* LiInOTe (space group Pmm2), (001) biaxial strain, ε = +0.8%: LDA longest O bond length in the first coordination shell 2.114 Å
* In₂GeSiO₇ (space group Cm), (010) biaxial strain, ε = -2.4%: PBE longest O bond length in the first coordination shell 1.774 Å, out-of-plane strain ε_⊥ for the (010) orientation 2.736 %
* CrVO₄ (chromium vanadate) (space group Cmmm), -2% axial strain in the [001] direction: PBE longest O bond length in the first coordination shell 1.952 Å, average Poisson strain 0.612 %
* Ga₃AsP₂O₁₂ (space group C2), (001) biaxial strain, ε = +1.6%: r2SCAN longest O bond length in the first coordination shell 1.840 Å, out-of-plane strain ε_⊥ for the (001) orientation -0.801 %
* monoclinic ZrO2 (space group P21/c), at 16 GPa: PBEsol longest O bond length in the first coordination shell 2.218 Å, volumetric strain -9.980 %
* Si₂N₂O (disilicon dinitride oxide) (space group Cmc2₁), at 4 GPa: PBEsol longest O bond length in the first coordination shell 1.628 Å, volumetric strain -3.373 %
* ordered Hf₀.₅Ti₀.₅O₂ (space group Pmmn), at 4 GPa: PBEsol longest O bond length in the first coordination shell 2.006 Å, volumetric strain -2.026 %
* TiSe₂O₆ (space group P2₁/c), (001) biaxial strain, ε = +0.8%: PBEsol longest O bond length in the first coordination shell 1.923 Å
* ordered Sn₀.₂₅Ge₀.₂₅Si₀.₅O₂ (space group Pm), (010) biaxial strain, ε = -1%: PBE longest O bond length in the first coordination shell 2.085 Å, out-of-plane strain ε_⊥ for the (010) orientation 0.650 %
* CaCuV₄O₁₂ (space group P1̄): PBE longest O bond length in the first coordination shell 2.328 Å
* WTiO4 (space group Cmmm), -1.5% biaxial strain in the (100) plane: PBE longest O bond length in the first coordination shell 2.016 Å, out-of-plane strain ε_⊥ for the (100) orientation 0.562 %
* HfSn3O8 (space group Pm), -1.6% uniaxial strain along [100]: PBE longest O bond length in the first coordination shell 2.159 Å, average Poisson strain 0.040 %
* AgFeO2 (space group Cmcm), +2% uniaxial strain along [100]: PBE longest O bond length in the first coordination shell 2.100 Å, average Poisson strain -0.469 %
* ordered Hf₀.₂₅Zr₀.₅Ti₀.₂₅O₂ (space group C222), (001) biaxial strain, ε = +3.6%: PBEsol longest O bond length in the first coordination shell 2.201 Å, out-of-plane strain ε_⊥ for the (001) orientation -4.454 %
* RhIr₃O₈ (space group Cmmm), (001) biaxial strain, ε = -1%: LDA longest O bond length in the first coordination shell 1.978 Å, out-of-plane strain ε_⊥ for the (001) orientation 0.679 %
* beta-Y2Si2O7 (space group C2/m), -0.75% biaxial strain in the (100) plane: PBEsol longest O bond length in the first coordination shell 1.643 Å, out-of-plane strain ε_⊥ for the (100) orientation 0.645 %